Q: What does transition-state theory on r2SCAN+rVV10 give for the reaction O-H* + Hf(NMe2)4 → O-Hf(NMe2)3* + HNMe2 (Hf(NMe2)4 = tetrakis(dimethylamido)hafnium) at a full inhibitor layer of acetic acid (bound by AcOH + OH* → C2H3O2* + H2O; 3.4 per nm²) on a-SiO2 slab with 4.1 surface OH per nm² (supercell area 1.45 nm², p_gas = 10 Pa) (remark: not checked against measurements; from a constrained structure, not a true saddle; one patch of a glass that a learned potential made; the slab has a lower form; with estimated vibrations)?
A: The log10 of the first-order pre-exponential factor for reaction of the adsorbed species in s⁻¹ at 250 °C is 13.1 and the log k (base 10, k in s⁻¹) for the surface reaction from the adsorbed state at 250 °C is 2.4.

Task: estimate the transition-state theory on r2SCAN+rVV10 result for the reaction C7H5O* + H2 → benzaldehyde + H* at a full inhibitor layer of benzaldehyde (bound by benzaldehyde → C7H5O* + ½ H2; 2.0 per nm²) on clean (110) facet of W (supercell area 1.48 nm², p_gas = 10 Pa) (remark: this method missed its lab check on layers' densities and losses; a lower path may exist; with estimated vibrations).
Answer: log10 of the first-order pre-exponential factor for reaction of the adsorbed species in s⁻¹ at 250 °C 10.9 and log k (base 10, k in s⁻¹) for the surface reaction from the adsorbed state at 250 °C 5.3